Simulation summary

r²SCAN run on cubic IrPaK₂O₆ (space group No. 225) finished: nearest neighbours (Ir–O) = 1.96 Å, nearest neighbours (Pa–O) = 2.16 Å, nearest neighbours (K–O) = 2.92 Å
r²SCAN+rVV10 run on trigonal CdNaRbSe₂ (space group No. 156) finished: nearest neighbours (Cd–Se) = 2.64 Å, nearest neighbours (Na–Se) = 2.73 Å, nearest neighbours (Rb–Se) = 3.43 Å
r²SCAN+rVV10 run on triclinic C₁₄H₁₃N₄O₆V (space group No. 2) finished: nearest neighbours (C–H) = 1.08 Å, nearest neighbours (O–N) = 1.23 Å, nearest neighbours (C–N) = 1.30 Å, nearest neighbours (C–O) = 1.31 Å, nearest neighbours (C–C) = 1.38 Å, nearest neighbours (V–O) = 1.58 Å
r²SCAN run on cubic Al₄Ni₁₃Y₆ (space group No. 229) finished: nearest neighbours (Ni–Al) = 2.46 Å, nearest neighbours (Y–Ni) = 2.68 Å
r²SCAN run on hexagonal CoTi₃Hf₃Te₂ (space group No. 189) finished: nearest neighbours (Ti–Co) = 2.47 Å, nearest neighbours (Hf–Te) = 2.89 Å
r²SCAN+rVV10 run on triclinic InBa₂Se₄ (space group No. 2) finished: nearest neighbours (Se–Se) = 2.39 Å, nearest neighbours (In–Se) = 2.52 Å, nearest neighbours (Ba–Se) = 3.23 Å
r²SCAN run on orthorhombic Be₃Cu₄Sc₂ (space group No. 69) finished: nearest neighbours (Be–Be) = 2.30 Å, nearest neighbours (Cu–Be) = 2.37 Å, nearest neighbours (Sc–Cu) = 2.70 Å
r²SCAN+U run on Cs3BaNi2F9 (space group P-3m1) finished: nearest neighbours (Ni–F) = 2.00 Å, nearest neighbours (Ba–F) = 2.54 Å, nearest neighbours (Cs–F) = 3.04 Å
r²SCAN run on tetragonal Sn₂Ni₉Zr (space group No. 123) finished: nearest neighbours (Ni–Ni) = 2.59 Å, nearest neighbours (Ni–Sn) = 2.61 Å, nearest neighbours (Zr–Ni) = 2.62 Å
r²SCAN run on monoclinic Pt₄PdBa₈ (space group No. 8) finished: nearest neighbours (Ba–Pt) = 3.06 Å, nearest neighbours (Ba–Pd) = 3.15 Å
r²SCAN run on hexagonal NbInS₂ (space group No. 194) finished: nearest neighbours (Nb–S) = 2.49 Å, nearest neighbours (In–S) = 3.25 Å
r²SCAN run on InSn (space group P21/m) finished: nearest neighbours (In–In) = 3.03 Å, nearest neighbours (Sn–Sn) = 3.03 Å